## orthorhombic Ga6NiCo5 (Cmmm)
r²SCAN results
cobalt 3d density of states at the Fermi energy per eV per cobalt atom: 0.34
nickel 3d density of states at the Fermi energy per eV per nickel atom: 0.22
gallium 4s density of states at the Fermi energy per eV per gallium atom: 0.015
gallium 4p density of states at the Fermi energy per eV per gallium atom: 0.11

## tetragonal AgZr5 (P4/mmm)
r²SCAN results
4d orbital population per Zr atom (occupied states): 3.1
occupied Zr 4d band center relative to the Fermi level: -1.44 eV
4d orbital population per Ag atom (occupied states): 9.7
occupied Ag 4d band center relative to the Fermi level: -5.38 eV

## trigonal NbTaBaS6 (P3)
r2SCAN+rVV10 results
5p orbital population per Ba atom (occupied states): 6.0
mean energy of the filled barium 5p states measured from the valence band edge: -12.38 eV
5d orbital population per Ta atom (occupied states): 3.5
4d orbital population per Nb atom (occupied states): 3.7
3p orbital population per S atom (occupied states): 4.6
mean energy of the filled sulfur 3p states measured from the valence band edge: -2.42 eV

## hexagonal Ca5O14P3 (P6_3/m)
r²SCAN results
density: 3.24 g/cm³

## tetragonal Rh4Sr2SbAs3 (P-4m2)
r²SCAN results
distance between the nearest rhodium and arsenic atoms: 2.48 Å
distance between the nearest rhodium and antimony atoms: 2.57 Å
distance between the nearest strontium and rhodium atoms: 3.33 Å

## ScZrRuPd (F-43m)
r²SCAN results
DOS(EF): 0.69 per eV per atom

## cubic Cr3V (Fm-3m)
r²SCAN results
cell volume per atom: 12.8 Å³ per atom

## hexagonal Ca5Sb3 (P6_3/mcm)
r2SCAN+rVV10 results
optical dielectric constant (real part, 633 nm): 14
imaginary dielectric function ε2(633 nm): 5.7

## triclinic C17H10F4N2 (P-1)
r2SCAN+rVV10 results
hole mass along an axis tilted 9° from [110]: 7.5 m₀
hole eff. mass (9° from ab-plane normal): 28 m₀

## tetragonal ScNaK2F6 (I4/m)
r²SCAN results
EFG tensor eigenvalue Vzz for K: -1.20 ×10²¹ V/m²
η of the EFG at K: 0.00
absolute value of the nuclear quadrupole coupling constant of potassium: 1.74 MHz
highest zero-field quadrupole resonance frequency of the K nuclei: 0.872 MHz
EFG tensor eigenvalue Vzz for Na: 0.09 ×10²¹ V/m²
η of the EFG at Na: 0.00

## Mg2Ni5GaB2 (P4/mbm)
r²SCAN results
2p orbital population per B atom (occupied states): 2.9
occupied B 2p band center relative to the Fermi level: -4.67 eV

## LuFe2Si2 (I4/mmm)
r²SCAN results
remark: metallic, and in good metals electrons carry most of the heat
bulk modulus divided by modulus of rigidity: 1.92
longitudinal speed of sound: 5.45 km s⁻¹
shear wave velocity: 3.02 km s⁻¹
average acoustic velocity: 3.37 km s⁻¹
θ_Debye: 407 K
amorphous limit of the lattice thermal conductivity: 1.1 W/(m K)

## monoclinic Cu2PbTl3F9 (C2/m)
r²SCAN results
formation enthalpy: -2.00 eV per atom

## Cr3Ge (Pm-3n)
r²SCAN results
magnetic moment per atom: 0.00 μ_B/atom

## LaBi3O4Cl4 (Amm2)
r²SCAN results
EFG tensor eigenvalue Vzz for La: -3.59 ×10²¹ V/m²
η of the EFG at La: 0.35
absolute value of the nuclear quadrupole coupling constant of lanthanum: 17.9 MHz
highest zero-field quadrupole resonance frequency of the La nuclei: 3.79 MHz

## tetragonal InNiMg2Ba (P4/mmm)
r²SCAN results
ħω_p: 2.65 eV
vF,rms: 4.52 ×10⁵ m/s
λ × ρ0: 35.1 ×10⁻¹⁶ Ω m²
lowest Drude plasma frequency: 2.62 eV
max. plasma freq.: 2.66 eV
ρλ along the most favorable axis: 33.0 ×10⁻¹⁶ Ω m²